Compound; Space group; System; Theory; Remark; Result
dissociation step *OCCH2CO → *CH2CO + *CO on the (100) facet of Ir; -; -; r2SCAN+rVV10//rev-vdW-DF2; not checked against measurements; ΔE of reaction with adsorbates at infinite separation -1.25 eV
second intermediate in the aqueous cleavage of the B-O bond of B(OH)F-OSi(OH)3 (a cluster model of borosilicate glass) by water (helped by NH3); -; "3 further explicit waters, etchant at 1 mol/L, associative path; at this point: adduct"; B3LYP-D4/C-PCM; -; boron–oxygen separation along the bond to the leaving group 1.453 Å
CH3CHOH on MeCp-covered Rh(111) (MeCp coverage 1.9 nm⁻²); -; 1.57 nm² of surface per periodic cell; RPBE//rev-vdW-DF2; the same calculation in rev-vdW-DF2 missed its lab check on clean surfaces; ΔE_f (vs. CH4(g), H2O(g), H2(g)) 2.76 eV
non-crystalline Ga-Zn oxide of metal composition Ga:Zn = 5:1; -; "O atom (bonded to 2 Ga and 1 Zn; 3.40 Å from the defect) at an O vacancy holding two H (charge +2; as one H on metal and a hydroxyl; the missing O was bonded to 3 Ga; nearest metals Ga at 1.9 Å, Ga at 2.0 Å, Ga at 2.1 Å, Zn at 3.0 Å and Ga at 3.1 Å)"; r²SCAN; "such values missed their lab check; a learned potential made the glass; the sign means little, as η is near 1"; "NQCC C_Q for ¹⁷O 4.01 MHz; η_Q 0.92"
SiClCH2CHCH2* on NiSi(010) (Ni/Si termination, cell with b < a < c); -; -; rev-vdW-DF2; -; "adsorbate net charge from Bader charge analysis -1.10 e; work-function difference between the surface with and without the adsorbate, one adsorbate per 1.16 nm² -0.08 eV; highest unscaled harmonic adsorbate frequency ω_max 2977 cm^-1"
H-covered Ge(001)-2×1; -; "reaction BCl3(g) + H* → BCl2* + HCl(g) (exchange with a surface group; the two bonds swap partners) at a surface Sn atom next to Ge, 2.56 nm² cell"; rev-vdW-DF2//r2SCAN+rVV10; not checked against measurements; "adsorption energy before reaction (negative if bound) -0.39 eV; reaction energy after desorption of the gaseous product, relative to the separated reactants 0.55 eV; energy of reaction from isolated reactants to adsorbed products, before any product desorbs 0.36 eV; energy of desorption of the gaseous product 0.19 eV"
AlN(10-10) with all Al on-top sites singly occupied by NH2 and all N on-top sites by H; -; "band of the bend of NH bonded to three Al (the 2nd highest in wavenumber of 3 such; one mode per cell) at the reacting site after the step N-H* + N-Hf(NH2)3* → (N)2Hf(NH2)2* + NH3 (earlier: HfCl4 binds at N-H and loses Cl as HCl, then NH3 replaces the grafted group's Cl with NH2, releasing HCl (three times)), cell covering 0.9 square nanometres"; r2SCAN+rVV10; the product may have lower forms; "ω_harm 998 cm^-1; vibrational wavenumber in the harmonic approximation with hydrogen exchanged for deuterium 799 cm^-1"
rutile O2Sn; P4_2/mnm, No. 136; Y substitutional on Sn, charge +1, spin 1, about C2v symmetry, nucleus: Sn with 6 O at 2.06 to 2.07 Å, 3.7 Å from the atom with the most spin, mean of 2 alike; HSE06; -; N↑ − N↓ in the atom's Voronoi cell 0.000 electrons
reaction Al(C2H5)3* → Al(C2H5)2* + C2H5* on Al-terminated γ-TiAl(110) precovered with 6.6 C2H5 per nm²; -; 1.37 nm² of surface per periodic cell; r2SCAN+rVV10//rev-vdW-DF2; "the same calculation in rev-vdW-DF2 missed its lab check on clean surfaces' barriers; the surface itself rearranges; an adsorbed state may be short-lived; the barrier may be too high, as the path starts above the reactants' lowest state; the saddle has no imaginary mode on a rigid slab; the layer rearranges into a higher form than its reference, and a lower one may exist; may include a further rebuilding of the surface; the slab's lower magnetic state isn't used"; activation energy from the adsorbed reactant 2.86 eV
thermal ALD of TaN on N-terminated ε-TaN(10-11) from Ta(N(CH3)2)5, then NH3; -; doses: 10 Pa for 2 s then 100 Pa for 10 s, with 5 s purges; a mean-field microkinetic model on r2SCAN+rVV10//rev-vdW-DF2 (worse than guessing on published processes); "this model missed its lab check; the model lacks some of a nitride's states, so a lack of growth may be false; the model has no sink for the precursor's carbon, so any that stays limits growth; no growth of TaN; that may be false, as this functional puts deposition too far uphill"; "net N atom uptake per ALD cycle at 100 °C 0.018 atoms/nm²; net Ta atom uptake per ALD cycle at 100 °C 0.00 atoms/nm²; net N atom uptake per ALD cycle at 400 °C 0.019 atoms/nm²; net Ta atom uptake per ALD cycle at 400 °C 0.012 atoms/nm²"
bare W(110) substrate; -; ordered monolayer of the phosphonic acid C6H2F5O3P (R-PO(OH)2 → RPO3H* + ½ H2, R = pentafluorophenyl), packing density 4.04 molecules/nm², 2 per supercell; r2SCAN+rVV10 on rev-vdW-DF2 geometries; "this kind of calculation missed its lab check; such changes were mostly too negative"; work function shift ΔΦ on coating -1.32 eV
OZn; -; S interstitial, most stable configuration on the diffusion path; HSE06; "a rival form or path lies close; not checked against measurements"; relaxation volume in charge state 0 18.3 Å³
step in which adsorbed RuF2 and adsorbed H react to give adsorbed RuF and adsorbed HF on Al/Ru-terminated RuAl(110); -; -; harmonic transition-state theory on RPBE//rev-vdW-DF2; "the saddle is only one stage's, and another may be higher; DFT didn't follow the whole path"; "log₁₀(k_1/s⁻¹), forward step, per site with θ = 1 for each adsorbed reactant, T = 200 °C -0.8; log₁₀(k_1/s⁻¹), forward step, per site with θ = 1 for each adsorbed reactant, T = 300 °C 1.9; log₁₀(k_1/s⁻¹), forward step, per site with θ = 1 for each adsorbed reactant, T = 400 °C 3.7; 300 °C reverse rate constant per site at unit coverages, log10(k/s⁻¹) 6.3"
Ge4SeS3; P-1; Bi on Se's site, an ordered alloy; r2SCAN+rVV10 with HSE06 band edges; "such peaks were too low in GaN; this method missed its lab check on levels"; photoluminescence peak energy for radiative recombination of a conduction-band electron with the defect in charge state 0 0.82 eV
SiCl4 adsorbed on Si-terminated IrSi(011) (axes b < a < c) precovered with 19.1 Ir per nm²; -; 1.57 nm² cell; r2SCAN+rVV10//rev-vdW-DF2; "the same calculation in rev-vdW-DF2 missed its lab check on clean surfaces; the surface itself rearranges"; chemisorption or physisorption energy (negative if bound) -0.82 eV
rutile O2Ti; P4_2/mnm, No. 136; Os substitutional on Ti, charge -1, spin 1/2, about C2h symmetry, nucleus: O with 2 Ti at 1.87 to 1.93 Å and 1 Os at 2.06 Å, 2.06 Å from the atom with the most spin, mean of 2 alike; r2SCAN on HSE06 geometries; -; "¹⁷O quadrupole coupling constant -3.66 MHz; N↑ − N↓ in the atom's Voronoi cell 0.004 electrons"